{"formula": "monoclinic HfO2", "sg": "P2_1/c", "case": "complex of calcium on the hafnium site and a missing oxygen atom, in its lowest form at each charge", "xc": "DD-r2SCAN", "remark": "the supercell may bias an open shell's anisotropy; not checked against measurements", "gradient of formation energy against tensile biaxial strain, (001) plane, charge -1, p-type limit (EF at VBM) [meV/%]": -94, "dE_f/dε (uniaxial stress ∥ [100], tensile ε > 0, q = -1, EF = E_VBM) [meV/%]": -88}